Calculated properties

Crystal, Symmetry, Method, Magnetic moment per atom [μB/atom]
Mg2AuGa, Fm-3m, r2SCAN meta-GGA, 0.00
PdPtHfS6, P312, optB86b-vdW, 0.00
TaNbSe2S4, P2_1/m, r2SCAN+rVV10, 0.00
Hg4B6O13, I-43m, r2SCAN meta-GGA, 0.00
BiAsO3, P21/m, r2SCAN meta-GGA, 0.00
BaPb2F6, Immm, r2SCAN meta-GGA, 0.00
Li3Mg2Pd3Ge3, P3m1, r2SCAN meta-GGA, 0.00
ReMnB4, P-6m2, DFT (PBE), 0.00
PdGa5, I4/mcm, r2SCAN+rVV10, 0.00
Zn2P3Cl, C2/c, r2SCAN+rVV10, 0.00
Ba3Hg2Sb4, C2/m, r2SCAN+rVV10, 0.00
Tl4SrHgS4, R-3m, r2SCAN+rVV10, 0.00
ScMgH4, R-3m, r2SCAN meta-GGA, 0.00
LiPO3 (lithium metaphosphate), R-3, r2SCAN+rVV10, 0.00
ScZrHg, I4mm, DFT (PBE), 0.00
BiCr3S6, C2/m, r2SCAN meta-GGA, 0.90
NaLiS, P63/mmc, r2SCAN+rVV10, 0.00
Y2Pt2Ge3As, Immm, r2SCAN meta-GGA, 0.00
Th (thorium), Fm-3m, r2SCAN+rVV10, 0.00
Sr2HgSn, Cmcm, r2SCAN+rVV10, 0.00
PbGa2S4, I4, r2SCAN+rVV10, 0.00
CsLa3O2N2, Cm, r2SCAN+rVV10, 0.00
SrCa2Sc6O12, P-3, HSE06 hybrid DFT, 0.00
Rh4Cd3Sn, Im-3m, r2SCAN meta-GGA, 0.00
BaSb2S4, P21, r2SCAN+rVV10, 0.00
LiYPdSb, F-43m, r2SCAN meta-GGA, 0.00
KTaSe2, P-6m2, HSE06 hybrid DFT, 0.00
Sc4Se4S, P-1, r2SCAN meta-GGA, 0.00
Tl2ScInCl6, Fm-3m, r2SCAN meta-GGA, 0.00
vulcanite CuTe, Pmmn, r2SCAN meta-GGA, 0.00
B1 silver monofluoride, -, r2SCAN meta-GGA, 0.00
B3PS2, R3m, r2SCAN+rVV10, 0.00